First-principles data

Calculations on the Sc-H pair (Sc_Si–Hᵢ) in 4H-SiC [P6₃mc, No. 186] (4H polytype, charge -2, Cs symmetry, local vibrational mode: the 2nd highest of 3) with RPBE at r²SCAN's lattice yield a harmonic wavenumber (96-site cell, one k-point) of 1303 cm-1.
Calculations on the band of the rock of NH2 bonded to Si (the highest in wavenumber of 3 such; one mode per cell) at the reacting site after the step N-H* + Hf(NEtMe)4 → N-Hf(NEtMe)3* + HNEtMe on β-Si₃N₄(0001) with 6.0 NH₂/nm² and 6.0 NH/nm² (1.5 nm² supercell) with DFT-PBEsol (remark: such values missed their lab check in r2SCAN+rVV10; the product may have lower forms) yield a harmonic wavenumber of 906 cm-1.